Calculated properties

LAK on r2SCAN geometries predicts that an In atom (neighbours O at 2.03, 2.04, 2.05 and 2.09 Å; nearest metal Ga at 3.24 Å; 5.73 Å from the defect) at an O vacancy (charge +1; the missing O was bonded to 2 In, 1 Ga and 1 Zn; nearest metals In at 2.0 Å, Zn at 2.2 Å, Ga at 2.3 Å, In at 2.8 Å and Zn at 3.2 Å) in amorphous InGaZnO4 (a-InGaZnO4) (remark: not checked against measurements; a learned potential made the glass; it may ionize in a larger cell; the isotropic part lacks core polarization; this form is never the stable one in HSE06) has an isotropic hyperfine interaction with the indium-115 nucleus of 48.2 MHz, a principal hyperfine parameter Aii of ¹¹⁵In (smallest in magnitude) of 47.4 MHz, a ¹¹⁵In hyperfine interaction along the principal axis of second-strongest coupling of 47.8 MHz and a ¹¹⁵In hyperfine interaction along the principal axis of strongest coupling of 49.4 MHz.